Simulation summary

[RPBE + transition-state theory with r2SCAN vibrations] IrSi in Pnma, 0.2 at.% excess Si (remark: the same calculation in r2SCAN missed its lab check on diffusion in compounds; the perfect crystal would probably distort at 0 K; a lower path may exist; the crystal distorts easily, so it may depend on the cell; may not be converged with the cell's size): activation energy for net-transport (non-tracer) diffusion of Ir along the c axis at 300 °C = 2.87 eV, log10 D_Ir (cm²/s) at 100 °C, ∥ c, net transport, not tracer = -43.4, log10 D_Ir (cm²/s) at 300 °C, ∥ c, net transport, not tracer = -29.8, log10 D_Ir (cm²/s) at 400 °C, ∥ c, net transport, not tracer = -26.1